Computed values

[r2SCAN+rVV10] barium hafnium sulfide Ba2HfS4 in I4/mmm, neutral S vacancy: change in net spin moment caused by a single vacancy = 0.00 Bohr magnetons
[DFT-r2SCAN] hexagonal InGaO3 in P63/mmc, neutral O vacancy: change in net spin moment caused by a single vacancy = 0.00 Bohr magnetons
[DFT-r2SCAN] sodium lanthanum beryllium nitride NaLaBe4N4 in I422, neutral N vacancy: change in net spin moment caused by a single vacancy = 0.00 Bohr magnetons
[DFT-r2SCAN] strontium lanthanum copper oxide SrLaCuO4 in I4mm, neutral O vacancy: change in net spin moment caused by a single vacancy = 0.00 Bohr magnetons
[DFT-r2SCAN] Ta2N in P-31m, neutral N vacancy: change in net spin moment caused by a single vacancy = 0.00 Bohr magnetons
[DFT-r2SCAN] ZrAs2O7 in P21, neutral O vacancy: change in net spin moment caused by a single vacancy = 0.00 Bohr magnetons